First-principles data

metal-insulator-metal stack (amorphous Ta2O5, TiN(001) electrodes, O excess of 5.2 atoms/nm²), N atom (bonded to 4 Ti at 2.08 to 2.17 Å and 1 Al at 2.09 Å; bonded to the added Al; in the electrode's outer plane) at Al on Ti's site (0.3 Å outside the electrode's outer plane) in a stack | PBEsol ΔSCF on r2SCAN geometries (remark: atoms' shifts narrowly missed their lab check; one small model of the interface) | N 1s BE shift vs. the same atom without the defect: -0.17 eV | N 1s core-level shift in the initial-state approximation, with respect to the same atom in the absence of the defect: -0.22 eV | screening part of the defect-induced N 1s core-level shift (same atom, with vs. without the defect): 0.05 eV